Calculated properties

When a rearranged configuration of the OH-covered amorphous InGaZnO4 surface after exchange of 0.9 OH groups per nm² for F (1.16 nm² cell) is calculated with r2SCAN+rVV10 (remark: one patch of a glass that a learned potential made), the mean Bader charge before modification of surface Ga bonded to 1 F of the added atoms is 1.96 e, the mean Bader charge of surface Ga bonded to 1 added F, after modification is 2.00 e, the initial mean bond distance to back-bonded O neighbors, intact bonds, for surface Ga that takes up 1 added F is 1.857 Å and the average length of the unbroken Ga–O back bonds after surface modification, for surface Ga atoms with 1 added F attached is 1.844 Å.
When the reaction O-Hf(NEtMe)3* + NH2 → O-Hf(NEtMe)2(NMeCHMe)* + NH3 (hydrogen abstraction by a radical; following O-H* + Hf(NEtMe)4 → O-Hf(NEtMe)3* + HNEtMe; the grafted Hf is bonded to one O and one OH of the surface) on α-cristobalite SiO2(101) with 4.9 single Si-OH groups per nm² (1.63 nm² cell) is calculated with r2SCAN+rVV10, the ZPE correction to the adsorption energy of the unreacted adsorbed state is 0.04 eV and the ZPE correction to the reaction energy, separated reactants → separated products is 0.04 eV.